Relaxed structures from a DFT study of interstitial C near the interface of SiO2 on the polar faces of 4H-SiC (model 3)

They can include metastable forms and reference structures, such as a clean host or a free molecule. Learned potentials proposed many of the starting structures, and made any amorphous part.

A periodic cell (C92H8O62Si119, charge +1, net moment 1 μB), relaxed in r2SCAN:
281
Lattice="11.0972 0 0 -0.4268 11.089 0 -0.2774 0.1456 26.3739" pbc="T T T"
C 4.126 4.496 0.598
C 3.277 7.483 0.577
C 0.042 0.051 0.735
C 8.035 0.787 0.662
C 5.032 1.524 0.687
C 1.963 2.182 0.739
C 10.133 3.01 0.715
C 7.136 3.764 0.664
C 1.158 5.219 0.732
C 6.315 6.708 0.747
C 5.511 9.644 0.664
C 9.301 5.965 0.779
C 0.336 8.171 0.778
C 8.512 8.983 0.811
C 2.419 10.408 0.829
Si 3.719 2.751 1.221
Si 9.776 1.261 1.259
Si 6.74 2.026 1.296
Si 0.73 3.496 1.32
Si 8.851 4.24 1.305
Si 5.853 4.981 1.292
Si 2.869 5.739 1.253
Si 8.033 7.202 1.328
Si 5.015 7.94 1.286
Si 4.192 10.883 1.268
Si -0.101 6.454 1.352
Si 2.032 8.655 1.36
Si 10.233 9.444 1.392
Si 7.176 10.183 1.357
Si 1.628 0.542 1.606
C 9.734 1.273 3.189
C 6.731 2.019 3.188
C 3.727 2.758 3.154
C 0.752 3.495 3.216
C 8.859 4.233 3.203
C 5.864 4.977 3.184
C 2.889 5.727 3.168
C -0.093 6.456 3.239
C 8.021 7.213 3.217
C 5.014 7.938 3.186
C 2.044 8.662 3.25
C 7.169 10.16 3.231
C 4.174 10.885 3.187
C 10.182 9.422 3.272
C 1.619 0.54 3.398
Si 6.306 0.295 3.834
Si 8.444 2.506 3.822
Si 5.442 3.253 3.805
Si 2.463 3.997 3.813
Si 10.57 4.732 3.844
Si 7.581 5.471 3.822
Si 4.588 6.212 3.818
Si 6.728 8.428 3.834
Si 3.748 9.165 3.846
Si 3.35 1.044 3.871
Si 0.316 1.789 3.891
Si 1.615 6.94 3.857
Si 9.731 7.692 3.864
Si 0.773 9.882 3.93
Si 8.884 10.649 3.857
C 6.308 0.289 5.733
C 8.443 2.507 5.726
C 5.449 3.252 5.711
C 2.469 3.995 5.723
C 10.579 4.733 5.744
C 7.584 5.47 5.725
C 4.594 6.212 5.721
C 6.728 8.422 5.734
C 3.748 9.168 5.747
C 3.337 1.04 5.762
C 0.328 1.782 5.776
C 1.618 6.945 5.755
C 9.726 7.689 5.76
C 0.768 9.895 5.808
C 8.876 10.642 5.755
Si 6.73 2.018 6.337
Si 8.871 4.238 6.344
Si 5.873 4.979 6.338
Si 1.619 0.548 6.389
Si 9.72 1.28 6.368
Si 3.749 2.769 6.356
Si 0.765 3.509 6.371
Si 2.895 5.715 6.363
Si -0.089 6.457 6.375
Si 8.014 7.194 6.355
Si 5.022 7.931 6.359
Si 2.05 8.663 6.396
Si 10.15 9.409 6.396
Si 7.163 10.143 6.356
Si 4.179 10.888 6.371
C 6.729 2.013 8.227
C 3.743 2.766 8.245
C 8.879 4.243 8.234
C 5.871 4.979 8.232
C 8.021 7.195 8.247
C 1.615 0.548 8.289
C 9.725 1.275 8.252
C 0.77 3.507 8.267
C 2.892 5.717 8.261
C -0.084 6.465 8.273
C 5.02 7.927 8.257
C 2.046 8.667 8.291
C 10.153 9.412 8.295
C 7.165 10.134 8.253
C 4.172 10.884 8.26
Si 8.016 0.777 8.847
Si 7.164 3.747 8.827
Si 11 0.052 8.911
Si 5.012 1.53 8.862
Si 2.05 2.277 8.907
Si 10.155 2.999 8.862
Si 4.161 4.482 8.879
Si 1.19 5.232 8.903
Si 9.305 5.973 8.875
Si 6.317 6.705 8.863
Si 3.318 7.43 8.914
Si 0.34 8.185 8.925
Si 8.45 8.906 8.905
Si 5.454 9.65 8.875
Si 2.466 10.394 8.905
C 8.011 0.765 10.729
C 7.168 3.748 10.696
C 5.002 1.527 10.754
C 2.053 2.282 10.822
C 10.157 2.991 10.751
C 4.154 4.483 10.78
C 1.185 5.234 10.81
C 9.32 5.979 10.772
C 6.326 6.708 10.751
C 3.313 7.426 10.835
C 0.35 8.194 10.85
C 8.463 8.897 10.833
C 5.454 9.643 10.774
C 2.463 10.397 10.805
C -0.53 11.147 10.832
Si 6.727 2.018 11.275
Si 8.884 4.241 11.307
Si 5.881 4.977 11.304
Si 1.619 0.554 11.429
Si 9.679 1.291 11.393
Si 0.75 3.51 11.407
Si 8.024 7.153 11.444
Si 5.036 7.911 11.396
Si 7.166 10.135 11.365
Si 4.176 10.885 11.382
Si 3.767 2.773 11.461
Si 2.881 5.695 11.473
Si -0.079 6.467 11.454
Si 2.059 8.686 11.478
Si 10.169 9.421 11.472
C 6.724 1.995 13.093
C 8.909 4.252 13.134
C 5.864 4.983 13.123
C 1.62 0.586 13.319
C 9.627 1.31 13.348
C 0.717 3.515 13.292
C 5.043 7.883 13.285
C 7.157 10.116 13.273
C 4.197 10.873 13.274
C 2.874 5.673 13.446
C -0.056 6.477 13.377
C 8.023 7.117 13.403
C 2.084 8.71 13.413
C 10.19 9.437 13.448
C 3.8 2.778 13.451
Si 6.323 0.336 13.748
Si 0.263 1.796 13.84
Si 8.837 10.65 13.843
Si 3.372 1.024 13.922
Si 8.283 2.661 13.863
Si 5.648 3.3 13.889
Si 10.518 4.753 13.889
Si 7.539 5.259 13.891
Si 4.643 6.132 13.869
Si 6.74 8.368 13.88
Si 2.394 3.91 14.048
Si 1.653 6.988 14.036
Si 9.732 7.666 14.011
Si 3.841 9.149 13.952
Si 0.838 9.988 14.057
C 7.162 3.723 15.115
O 6.421 0.551 15.376
O 3.44 0.84 15.547
O 0.075 1.846 15.454
O 10.205 4.825 15.517
O 4.902 5.939 15.479
H 9.742 7.667 15.495
O 6.697 8.459 15.526
O 4.141 9.109 15.6
O 2.042 3.616 15.677
O 1.747 7.197 15.671
O 1.037 10.235 15.702
C 8.559 10.534 15.956
H 7.162 3.727 16.201
Si 1.001 2.634 16.525
Si 5.437 8.75 16.527
Si 2.413 0.158 16.599
O 9.382 10.087 16.663
Si 6.8 11.172 16.653
Si 10.5 4.871 17.109
Si 4.704 6.011 17.075
Si 1.85 6.745 17.225
O 1.692 1.428 17.332
O 5.999 10.007 17.414
O 7.681 1.321 17.536
O -0.023 3.407 17.507
O 0.587 5.846 17.504
O 3.162 5.847 17.452
O 5.197 7.503 17.511
O 5.492 4.831 17.819
O 2.741 10.534 17.82
O 9.309 5.486 18.02
O 1.827 7.839 18.412
Si 7.516 1.746 19.085
O 7.02 3.269 19.188
Si 5.667 4.157 19.283
O 10.505 7.63 19.423
Si 2.578 10.532 19.438
Si 9.616 6.252 19.452
O 4.43 3.198 19.684
Si 0.907 8.21 19.714
O 6.448 0.733 19.764
O 8.95 1.595 19.805
O 1.147 9.826 19.814
O 3.824 9.618 19.938
O 8.159 6.648 20.011
O 3.067 0.937 20.077
O 10.416 5.147 20.345
O 5.867 5.331 20.364
O 5.932 7.968 20.512
Si 3.809 2.188 20.807
Si 6.756 6.61 20.805
Si 4.773 8.955 21.068
O 1.366 7.627 21.163
Si 6.228 0.632 21.389
Si 9.036 1.686 21.421
O 4.983 1.586 21.753
O 2.845 3.032 21.775
O 9.396 3.186 21.841
Si 10.333 4.496 21.825
O 5.521 10.191 21.82
O 10.116 0.648 22.001
O 7.584 1.246 22.024
O 3.834 8.084 22.038
O 2.768 5.681 22.091
Si 2.468 7.262 22.296
O 7.083 6.434 22.382
O 0.654 4.157 22.49
Si 2.258 4.251 22.651
O 9.605 5.591 22.736
O 8.743 9.629 23.251
Si 8.235 6.016 23.429
Si 9.507 11.046 23.446
O 2.018 7.596 23.852
O -0.117 11.014 24.103
O 2.691 4.191 24.224
O 8.667 7.277 24.323
Si 8.059 8.742 24.422
O 9.038 0.828 24.462
O 7.755 4.912 24.476
O 6.453 8.619 24.515
O 5.272 4.118 24.599
O 7.152 2.43 24.656
O 4.082 6.403 24.747
O 3.963 9.112 24.673
O 5.963 11.107 24.657
Si 3.173 7.731 25.041
Si 3.917 4.822 25.105
Si 7.599 0.991 25.184
Si 6.754 3.875 25.185
Si 5.386 9.676 25.182
Si 0.83 0.388 25.552
O 1.371 1.962 25.692
O 8.543 9.446 25.786
O 1.753 10.543 25.778
H 4.762 1.653 25.961
H 9.889 3.179 25.99
H 0.828 5.359 26.006
H 6.056 6.851 26.025
H 9.059 6.125 26.064
H 0.059 8.328 26.054

A periodic cell (C92H8O62Si119, charge +1, net moment 1 μB), relaxed in r2SCAN:
281
Lattice="11.0972 0 0 -0.4268 11.089 0 -0.2774 0.1456 26.3739" pbc="T T T"
C 4.126 4.505 0.604
C 3.271 7.492 0.585
C 0.037 0.057 0.738
C 8.032 0.793 0.661
C 5.028 1.53 0.687
C 1.958 2.189 0.74
C 10.128 3.017 0.717
C 7.133 3.769 0.669
C 1.153 5.226 0.734
C 5.509 9.65 0.667
C 9.296 5.971 0.783
C 6.311 6.714 0.751
C 0.331 8.177 0.781
C 8.508 8.988 0.809
C 2.414 10.414 0.833
Si 3.715 2.757 1.221
Si 9.771 1.268 1.261
Si 6.736 2.031 1.296
Si 0.725 3.502 1.321
Si 8.847 4.246 1.308
Si 5.851 4.987 1.297
Si 2.864 5.745 1.256
Si 8.028 7.209 1.33
Si 5.011 7.946 1.29
Si 4.188 10.889 1.269
Si -0.107 6.46 1.355
Si 2.025 8.663 1.365
Si 10.227 9.45 1.393
Si 7.173 10.189 1.357
Si 1.623 0.549 1.609
C 9.726 1.278 3.19
C 6.723 2.023 3.189
C 3.719 2.763 3.155
C 0.743 3.5 3.218
C 8.851 4.238 3.206
C 5.857 4.982 3.188
C 2.881 5.732 3.17
C -0.101 6.461 3.242
C 8.013 7.218 3.22
C 5.006 7.943 3.189
C 7.162 10.165 3.231
C 4.166 10.89 3.188
C 2.035 8.668 3.253
C 10.173 9.427 3.273
C 1.611 0.545 3.401
Si 6.297 0.3 3.835
Si 8.435 2.51 3.823
Si 5.433 3.257 3.807
Si 2.455 4.002 3.814
Si 10.561 4.737 3.846
Si 7.574 5.476 3.825
Si 4.58 6.217 3.819
Si 6.72 8.434 3.835
Si 3.739 9.171 3.847
Si 3.341 1.05 3.871
Si 0.307 1.795 3.893
Si 1.606 6.945 3.859
Si 9.722 7.697 3.865
Si 0.763 9.888 3.932
Si 8.876 10.655 3.859
C 6.296 0.294 5.733
C 8.431 2.511 5.728
C 5.437 3.255 5.713
C 2.457 3.999 5.725
C 10.567 4.737 5.746
C 7.573 5.474 5.726
C 4.582 6.215 5.721
C 6.717 8.428 5.734
C 3.735 9.173 5.747
C 3.324 1.044 5.763
C 0.315 1.787 5.777
C 1.606 6.949 5.756
C 9.714 7.694 5.761
C 0.755 9.901 5.809
C 8.863 10.647 5.756
Si 6.718 2.021 6.34
Si 8.858 4.241 6.346
Si 5.861 4.982 6.337
Si 1.605 0.553 6.39
Si 9.706 1.284 6.371
Si 3.736 2.772 6.357
Si 0.752 3.513 6.373
Si 2.882 5.719 6.362
Si -0.101 6.462 6.375
Si 8.002 7.198 6.354
Si 5.009 7.935 6.357
Si 2.036 8.668 6.394
Si 10.137 9.414 6.397
Si 7.15 10.149 6.358
Si 4.167 10.893 6.37
C 6.715 2.015 8.23
C 3.726 2.769 8.247
C 8.864 4.244 8.235
C 5.855 4.981 8.23
C 8.005 7.198 8.244
C 1.598 0.552 8.292
C 9.708 1.278 8.254
C 0.753 3.509 8.271
C 2.875 5.72 8.261
C -0.098 6.469 8.273
C 5.003 7.931 8.253
C 2.028 8.672 8.29
C 10.136 9.416 8.296
C 7.148 10.14 8.252
C 4.156 10.89 8.258
Si 7.148 3.749 8.829
Si 10.979 0.057 8.914
Si 8.002 0.78 8.859
Si 4.998 1.534 8.864
Si 2.032 2.28 8.907
Si 10.138 3 8.87
Si 4.146 4.485 8.878
Si 1.172 5.233 8.905
Si 9.29 5.975 8.871
Si 6.299 6.708 8.858
Si 3.3 7.434 8.905
Si 0.321 8.19 8.924
Si 8.43 8.911 8.901
Si 5.437 9.654 8.874
Si 2.452 10.399 8.898
C 7.998 0.768 10.742
C 7.149 3.75 10.697
C 6.303 6.709 10.742
C 10.97 0.061 10.837
C 4.985 1.531 10.756
C 2.033 2.284 10.83
C 10.138 2.989 10.758
C 4.134 4.485 10.778
C 1.164 5.233 10.815
C 9.305 5.978 10.763
C 3.29 7.428 10.823
C 8.432 8.898 10.819
C 5.431 9.647 10.766
C 2.447 10.402 10.802
C 0.323 8.203 10.854
Si 6.713 2.02 11.284
Si 8.865 4.243 11.307
Si 5.862 4.981 11.303
Si 1.596 0.552 11.409
Si 9.661 1.295 11.435
Si 0.724 3.509 11.417
Si 8.007 7.152 11.425
Si 5.013 7.916 11.384
Si 7.14 10.136 11.38
Si 4.163 10.888 11.382
Si 3.752 2.777 11.458
Si 2.862 5.699 11.463
Si -0.1 6.471 11.452
Si 2.041 8.689 11.453
Si 10.121 9.427 11.466
C 6.707 1.997 13.1
C 8.889 4.254 13.132
C 5.841 4.985 13.122
C 1.6 0.577 13.32
C 0.695 3.512 13.316
C 5.013 7.883 13.264
C 7.122 10.11 13.259
C 4.178 10.883 13.276
C 9.618 1.306 13.394
C 2.856 5.686 13.425
C -0.075 6.486 13.379
C 8.006 7.107 13.358
C 2.075 8.713 13.418
C 10.106 9.446 13.435
C 3.774 2.782 13.451
Si 6.313 0.336 13.776
Si 6.724 8.352 13.845
Si 3.356 1.023 13.898
Si 0.25 1.789 13.875
Si 8.269 2.661 13.873
Si 5.638 3.303 13.895
Si 10.49 4.763 13.886
Si 7.519 5.265 13.882
Si 4.624 6.14 13.865
Si 0.752 9.952 13.885
Si 2.383 3.94 14.028
Si 1.635 6.986 14.033
Si 9.69 7.669 14
Si 3.852 9.163 13.965
Si 8.748 10.664 13.996
C 7.149 3.735 15.117
O 6.429 0.544 15.396
O 3.42 0.846 15.536
O 0.299 1.749 15.515
O 10.166 4.849 15.513
O 4.84 5.932 15.477
H 9.686 7.677 15.483
O 6.679 8.25 15.47
O 4.195 9.145 15.606
O 8.441 10.665 15.634
O 2.05 3.736 15.674
O 1.771 7.232 15.668
C 0.783 10.24 16.029
H 7.153 3.733 16.202
Si 1.065 2.744 16.546
Si 5.526 8.733 16.502
Si 7.091 11.088 16.464
O -0.002 9.678 16.696
Si 2.584 0.421 16.812
Si 10.475 4.919 17.098
Si 4.699 6.025 17.077
Si 1.866 6.757 17.221
O 6.274 9.939 17.287
O 7.9 1.179 17.476
O 1.901 1.714 17.484
O -0.044 3.449 17.476
O 3.159 5.849 17.481
O 0.577 5.888 17.475
O 5.186 7.518 17.511
O 5.494 4.835 17.8
O 2.907 10.683 17.933
O 9.312 5.53 18.042
O 1.853 7.88 18.383
Si 7.611 1.652 18.976
O 7.055 3.169 19.001
Si 5.746 4.094 19.218
O 10.553 7.664 19.426
Si 9.656 6.293 19.468
Si 2.648 10.556 19.548
O 6.537 0.678 19.721
O 4.499 3.163 19.673
Si 0.954 8.238 19.707
O 9.017 1.588 19.776
O 1.195 9.857 19.8
O 3.861 9.598 20.002
O 8.22 6.706 20.053
O 3.09 0.945 20.197
O 6.022 5.228 20.328
O 10.464 5.188 20.353
O 5.923 7.88 20.528
Si 3.898 2.202 20.846
Si 6.805 6.557 20.809
O 1.433 7.664 21.15
Si 4.832 8.923 21.109
Si 6.32 0.603 21.344
Si 9.094 1.688 21.385
O 5.086 1.562 21.739
O 2.968 3.07 21.819
O 9.442 3.194 21.799
Si 10.38 4.501 21.818
O 5.625 10.163 21.802
O 10.165 0.658 22.002
O 7.654 1.236 21.997
O 2.796 5.706 22.102
O 3.877 8.101 22.104
Si 2.5 7.285 22.314
O 7.111 6.372 22.388
O 0.709 4.137 22.453
Si 2.304 4.27 22.661
O 9.656 5.571 22.766
O 8.736 9.645 23.248
Si 8.273 5.995 23.439
Si 9.51 11.058 23.443
O 2.017 7.613 23.86
O -0.12 11.006 24.113
O 2.699 4.216 24.242
O 8.678 7.284 24.306
Si 8.06 8.745 24.415
O 9.042 0.845 24.458
O 7.799 4.901 24.5
O 6.452 8.615 24.515
O 5.289 4.159 24.6
O 7.133 2.431 24.655
O 3.96 9.129 24.686
O 5.973 11.103 24.655
O 4.083 6.426 24.758
Si 3.928 4.844 25.117
Si 3.169 7.749 25.054
Si 7.601 0.997 25.181
Si 6.764 3.882 25.19
Si 5.391 9.679 25.186
Si 0.826 0.391 25.557
O 1.366 1.966 25.694
O 8.54 9.446 25.783
O 1.748 10.546 25.783
H 4.758 1.658 25.961
H 9.883 3.185 25.992
H 0.824 5.366 26.008
H 6.051 6.857 26.029
H 9.055 6.131 26.068
H 0.054 8.334 26.057

A periodic cell (C92H8O62Si119, charge +2), relaxed in r2SCAN:
281
Lattice="11.0972 0 0 -0.4268 11.089 0 -0.2774 0.1456 26.3739" pbc="T T T"
C 4.131 4.513 0.61
C 3.272 7.5 0.586
C 0.037 0.056 0.738
C 8.034 0.795 0.66
C 5.028 1.533 0.683
C 1.963 2.182 0.729
C 10.13 3.015 0.715
C 7.133 3.77 0.668
C 1.157 5.224 0.732
C 5.513 9.653 0.668
C 9.296 5.971 0.78
C 6.311 6.715 0.75
C 0.331 8.177 0.777
C 8.508 8.988 0.802
C 2.418 10.422 0.827
Si 3.719 2.764 1.221
Si 9.766 1.268 1.264
Si 6.736 2.034 1.295
Si 0.72 3.505 1.324
Si 8.845 4.247 1.308
Si 5.853 4.989 1.302
Si 2.864 5.75 1.26
Si 8.026 7.209 1.329
Si 5.013 7.949 1.291
Si 4.193 10.892 1.27
Si -0.109 6.459 1.354
Si 2.021 8.662 1.368
Si 10.223 9.448 1.393
Si 7.174 10.192 1.357
Si 1.614 0.548 1.615
C 9.724 1.275 3.19
C 6.721 2.021 3.187
C 3.717 2.761 3.152
C 0.743 3.496 3.216
C 8.85 4.235 3.204
C 5.856 4.98 3.19
C 2.879 5.732 3.171
C -0.102 6.458 3.24
C 8.011 7.215 3.217
C 5.005 7.941 3.189
C 7.161 10.163 3.23
C 4.164 10.889 3.187
C 2.033 8.668 3.252
C 10.17 9.424 3.271
C 1.608 0.543 3.402
Si 6.295 0.298 3.834
Si 8.431 2.508 3.824
Si 5.431 3.254 3.808
Si 2.453 4 3.816
Si 10.557 4.734 3.847
Si 7.571 5.473 3.826
Si 4.579 6.215 3.821
Si 6.718 8.431 3.835
Si 3.738 9.169 3.847
Si 3.339 1.048 3.871
Si 0.302 1.792 3.895
Si 1.603 6.942 3.859
Si 9.718 7.694 3.865
Si 0.758 9.885 3.933
Si 8.871 10.651 3.86
C 6.29 0.289 5.731
C 8.425 2.505 5.727
C 5.432 3.248 5.713
C 2.452 3.992 5.725
C 10.562 4.73 5.745
C 7.568 5.467 5.725
C 4.577 6.21 5.721
C 6.713 8.422 5.732
C 3.731 9.168 5.745
C 3.319 1.039 5.762
C 0.309 1.781 5.777
C 1.601 6.944 5.754
C 9.71 7.687 5.759
C 0.75 9.895 5.808
C 8.858 10.642 5.755
Si 6.713 2.014 6.341
Si 8.853 4.234 6.346
Si 5.856 4.975 6.337
Si 1.6 0.547 6.388
Si 9.7 1.278 6.371
Si 3.731 2.765 6.358
Si 0.747 3.506 6.373
Si 2.877 5.712 6.361
Si -0.106 6.455 6.372
Si 7.996 7.191 6.351
Si 5.005 7.929 6.355
Si 2.032 8.663 6.39
Si 10.131 9.408 6.394
Si 7.144 10.144 6.356
Si 4.162 10.888 6.368
C 6.707 2.006 8.232
C 3.718 2.758 8.25
C 8.857 4.234 8.235
C 5.848 4.971 8.23
C 7.996 7.186 8.239
C 4.998 7.923 8.25
C 1.59 0.543 8.29
C 9.7 1.271 8.253
C 0.746 3.499 8.273
C 2.868 5.709 8.259
C -0.106 6.458 8.268
C 2.022 8.664 8.285
C 10.126 9.408 8.291
C 7.138 10.133 8.25
C 4.149 10.882 8.257
Si 7.14 3.739 8.829
Si 10.97 0.049 8.907
Si 7.995 0.772 8.86
Si 4.99 1.524 8.865
Si 2.024 2.27 8.907
Si 10.13 2.99 8.87
Si 4.139 4.474 8.877
Si 1.164 5.223 8.902
Si 9.282 5.964 8.867
Si 6.291 6.697 8.855
Si 3.295 7.424 8.895
Si 0.312 8.178 8.912
Si 8.416 8.899 8.89
Si 5.427 9.646 8.872
Si 2.445 10.392 8.892
C 7.991 0.758 10.748
C 7.14 3.737 10.7
C 6.291 6.696 10.741
C 4.976 1.518 10.761
C 2.021 2.271 10.841
C 10.128 2.977 10.762
C 4.124 4.47 10.779
C 1.155 5.219 10.813
C 9.294 5.965 10.76
C 3.284 7.413 10.81
C 0.311 8.189 10.838
C 8.41 8.883 10.801
C 5.417 9.637 10.768
C 2.436 10.391 10.799
C 10.531 11.139 10.83
Si 6.704 2.008 11.289
Si 8.854 4.23 11.308
Si 5.853 4.967 11.302
Si 1.581 0.536 11.399
Si 9.655 1.285 11.441
Si 0.711 3.497 11.422
Si -0.11 6.457 11.441
Si 7.995 7.138 11.417
Si 5.003 7.904 11.38
Si 2.035 8.67 11.422
Si 10.093 9.41 11.428
Si 7.127 10.124 11.375
Si 4.151 10.878 11.386
Si 3.743 2.762 11.462
Si 2.853 5.688 11.452
C 6.696 1.983 13.106
C 8.877 4.24 13.134
C 5.83 4.969 13.123
C 1.579 0.552 13.34
C 0.684 3.5 13.326
C 5 7.87 13.262
C 7.109 10.096 13.256
C 4.163 10.871 13.293
C 9.615 1.295 13.418
C 2.849 5.677 13.411
C -0.086 6.474 13.372
C 7.994 7.091 13.356
C 2.069 8.686 13.38
C 10.071 9.423 13.368
C 3.758 2.764 13.467
Si 6.306 0.321 13.782
Si 6.712 8.336 13.841
Si 0.714 9.889 13.771
Si 3.336 1.004 13.908
Si 0.245 1.782 13.91
Si 8.257 2.649 13.882
Si 5.629 3.289 13.901
Si 10.474 4.756 13.889
Si 7.507 5.251 13.883
Si 4.614 6.126 13.863
Si 2.375 3.945 14.017
Si 1.627 6.97 14.009
Si 9.678 7.66 13.975
Si 3.841 9.146 13.967
Si 8.736 10.645 13.983
C 7.138 3.724 15.122
O 6.438 0.518 15.404
O 10.138 4.87 15.516
O 4.82 5.913 15.474
H 9.711 7.727 15.463
O 6.668 8.227 15.465
O 3.362 0.804 15.564
O 0.362 1.767 15.555
O 1.78 7.268 15.642
O 4.182 9.126 15.612
O 8.455 10.618 15.631
O 2.053 3.802 15.668
C 0.645 9.88 15.748
H 7.143 3.723 16.208
Si 5.519 8.705 16.503
Si 7.102 11.049 16.467
Si 1.079 2.825 16.554
O 0.975 10.435 16.721
Si 2.797 0.662 17.012
Si 10.457 4.969 17.099
Si 4.685 6 17.077
Si 1.871 6.785 17.198
O 6.275 9.906 17.288
O 0.558 5.953 17.441
O 7.916 1.133 17.481
O -0.045 3.504 17.48
O 3.139 5.85 17.474
O 5.183 7.49 17.511
O 1.998 1.911 17.558
O 5.461 4.796 17.794
O 9.318 5.582 18.066
O 3.133 10.9 18.073
O 1.877 7.941 18.33
Si 7.629 1.631 18.976
O 7.075 3.15 18.965
Si 5.778 4.084 19.215
O -0.492 7.718 19.418
Si 9.7 6.349 19.485
O 6.553 0.68 19.749
O 4.545 3.158 19.725
Si 1.011 8.29 19.682
O 1.257 9.915 19.745
Si 2.726 10.614 19.653
O 9.043 1.566 19.762
O 8.279 6.77 20.095
O 3.892 9.602 20.076
O 3.109 0.972 20.349
O 6.097 5.242 20.285
O 10.52 5.25 20.363
O 5.959 7.889 20.543
Si 6.85 6.569 20.811
Si 3.959 2.234 20.935
O 1.512 7.737 21.122
Si 4.888 8.924 21.163
Si 6.37 0.612 21.378
Si 9.14 1.694 21.368
O 9.481 3.211 21.739
O 5.154 1.582 21.803
Si 10.41 4.521 21.808
O 5.68 10.171 21.841
O 3.04 3.115 21.896
O 10.206 0.672 22.006
O 7.711 1.247 22.005
O 2.79 5.735 22.107
O 3.938 8.094 22.154
Si 2.532 7.317 22.318
O 0.73 4.136 22.449
O 7.122 6.352 22.391
Si 2.314 4.306 22.69
O 9.671 5.561 22.776
O 8.731 9.658 23.244
Si 8.287 5.991 23.444
Si 9.516 11.066 23.44
O 2.025 7.641 23.858
O -0.116 10.993 24.117
O 2.682 4.264 24.277
O 8.687 7.291 24.297
Si 8.061 8.749 24.408
O 9.057 0.856 24.462
O 7.809 4.905 24.512
O 6.454 8.616 24.514
O 5.288 4.173 24.601
O 7.132 2.435 24.654
O 3.959 9.151 24.696
O 5.987 11.106 24.654
O 4.096 6.448 24.767
Si 3.936 4.867 25.128
Si 3.174 7.766 25.054
Si 7.61 1.004 25.178
Si 6.765 3.887 25.188
Si 5.399 9.686 25.185
Si 0.817 0.388 25.558
O 1.377 1.962 25.698
O 8.541 9.448 25.78
O 1.758 10.566 25.789
H 4.759 1.659 25.957
H 9.884 3.183 25.99
H 0.829 5.363 26.007
H 6.051 6.857 26.029
H 9.055 6.132 26.065
H 0.052 8.333 26.053
